Crystal & Symmetry & System & Method & Remark & Result \\
\hline
InPt$_{4}$Ce & F$\bar{4}$3m & -2% (001) biaxial strain & r2SCAN+SOC & doubtful: the average over energy may be far from the value at the Fermi level itself, and can even change the other way & near-Fermi-level density of states (DOS, window half-width ≈ 0.2 eV) 0.798 states/eV per atom \\
Hg$_{3}$Ru$_{2}$Y & P6/mmm & with the lattice vectors of YRu$_{2}$Zn$_{3}$ & DFT-r2SCAN & - & near-Fermi-level density of states (DOS, window half-width ≈ 0.2 eV) 0.559 states/eV per atom; spin polarisation in the vicinity of the Fermi level -9.67 %; G$_{Hill}$ 91.99 GPa; VRH Young's modulus 252.9 GPa; elastic modulus C$_{11}$ 413.1 GPa; elastic modulus C$_{12}$ 296.6 GPa \\
Rh$_{5}$V$_{4}$Nb & P4/mmm & [100] axis strained uniaxially by +2.4% & AM05 & - & near-Fermi-level density of states (DOS, window half-width ≈ 0.2 eV) 1.137 states/eV per atom \\
Zn5Sc3 & Cmmm & - & TM & - & near-Fermi-level density of states (DOS, window half-width ≈ 0.2 eV) 0.476 states/eV per atom \\
Sn$_{2}$Ge & Fm$\bar{3}$m & - & DFT-HSE06 & - & near-Fermi-level density of states (DOS, window half-width ≈ 0.2 eV) 0.351 states/eV per atom; Fermi-surface average of v$_{F}$ 10.72 10⁵ m/s \\
SnGe & C2/m & -1.2% biaxial strain in the (010) plane & DFT-PBEsol & - & near-Fermi-level density of states (DOS, window half-width ≈ 0.2 eV) 0.429 states/eV per atom; strain energy 3.124 meV/atom; average in-plane stress (σ$_{xx}$ + σ$_{yy}$)/2 (tensile > 0) -1.920 GPa \\
Ga$_{5}$NiLu & P4/mmm & +1.5% (001) biaxial strain & DFT-r2SCAN & - & near-Fermi-level density of states (DOS, window half-width ≈ 0.2 eV) 0.342 states/eV per atom; strain energy 3.858 meV/atom; average in-plane stress (σ$_{xx}$ + σ$_{yy}$)/2 (tensile > 0) 2.491 GPa \\
CsCl-type titanium aluminide & - & - & DFT-HSE06 & - & near-Fermi-level density of states (DOS, window half-width ≈ 0.2 eV) 0.588 states/eV per atom; Fermi-surface average of v$_{F}$ 4.938 10⁵ m/s \\
CdAuSb & P63mc & on the lattice of MgAuSb & DFT-r2SCAN & - & near-Fermi-level density of states (DOS, window half-width ≈ 0.2 eV) 0.304 states/eV per atom \\
MnAgF6 & R-3, No. 148 & on the lattice of ReAgF6 & DFT (LDA) & - & near-Fermi-level density of states (DOS, window half-width ≈ 0.2 eV) 0.755 states/eV per atom; spin polarisation in the vicinity of the Fermi level 93.32 %; largest local spin magnetic moment μ$_{spin}$ 2.371 μ_B \\
PdPtHf$_{4}$ & P4/mmm & +1.5% (001) biaxial strain & MN12-L & - & near-Fermi-level density of states (DOS, window half-width ≈ 0.2 eV) 0.502 states/eV per atom \\
Ba2Pt2Pd2Sb3 & I-4m2 & - & OFR2 & - & near-Fermi-level density of states (DOS, window half-width ≈ 0.2 eV) 0.413 states/eV per atom \\
FeCuSe3 & R-3 & - & DFT-HSE06 & - & near-Fermi-level density of states (DOS, window half-width ≈ 0.2 eV) 0.444 states/eV per atom; largest local spin magnetic moment μ$_{spin}$ 3.145 μ_B \\
PdCo$_{2}$GeSi$_{2}$ & P4/mmm & - & DFT-PBEsol & - & near-Fermi-level density of states (DOS, window half-width ≈ 0.2 eV) 0.675 states/eV per atom; spin polarisation in the vicinity of the Fermi level -38.03 %; largest local spin magnetic moment μ$_{spin}$ 0.471 μ_B \\
Ti2TaC & P63/mmc & at 10 GPa & r2SCAN+SOC & - & near-Fermi-level density of states (DOS, window half-width ≈ 0.2 eV) 0.835 states/eV per atom \\
Co$_{2}$TiHfGe$_{4}$ & P4mm & - & DFT-PBEsol & - & near-Fermi-level density of states (DOS, window half-width ≈ 0.2 eV) 0.556 states/eV per atom; G$_{Hill}$ 84.29 GPa; VRH Young's modulus 211.4 GPa; elastic modulus C$_{11}$ 235.7 GPa; elastic modulus C$_{12}$ 107.4 GPa; elastic modulus C$_{13}$ 99.57 GPa \\